DFT results

- beta-SiC, silver atom occupying a silicon lattice site, defect conc. 1E20/cm³, zero charge, 3 unpaired e⁻: HSE06 (partly with r2SCAN force constants) + T-matrix and Boltzmann transport (remark: the same calculation in r2SCAN missed its lab check; leaves out scattering by the defect's spin or reorientation; may not be converged in the phonon mesh; from a small supercell, whose images affect the defect strongly) lattice thermal conductivity at 200 K 264 W/(m K), lattice thermal conductivity at 400 K 171 W/(m K), lattice thermal conductivity at 600 K 127 W/(m K)